Calculated properties

When the Te_C defect in 4H-SiC (4H, C(k) site, neutral charge state) is calculated with PBEsol (partly with r²SCAN force constants) + T-matrix (remark: not checked against measurements; from a small supercell, whose images affect the defect strongly), the resonance frequency for phonon scattering is 2.8 THz.